Simulation summary

Diffusion of interstitial sulfur in HfO$_2$ (hafnium dioxide) (polar orthorhombic, q=-2) was studied in HSE06 (remark: this method missed its lab check), where its migration barrier (along [0 0 1]) equals 1.16 eV. C migration by the interstitial mechanism in Ti7TaC8 (space group Fm-3m) (path: the easiest) was studied in r²SCAN on a learned potential's paths, where its migration barrier equals 0.64 eV.